CoPd$_7$ (No. 225), Zn-for-Pd substitution (Zn$_\text{Pd}$) (next to 2 Co and 10 Pd), 1 in 28 by r2SCAN meta-GGA => a-axis length 7.757 angstrom, ⟨d$_{NN}$⟩ (dopant site, 12-fold coordination) 2.721 angstrom, relative change in mean atomic volume -0.398 %
molybdenum disilicide (MoSi$_2$) (No. 62), (001) face, 8.4 Å film by HISS => work function Φ 3.74 eV; vs experimental value: MoSi2 (I4/mmm): work function 4.73 eV
Pt4Ag (I4/m) by DFT-LDA (remark: doubtful: it includes the strain energy of another functional's geometry) => formation energy per atom 0.05 eV/atom
Sr2CuInO3S (P4/nmm), K substituting for Sr (4-fold site), 1 in 8 by DD-r2SCANH (remark: doubtful) => net μ$_{spin}$ per cell 0.000 μ_B, highest spin magnetic moment among all atomic sites 0.000 μ_B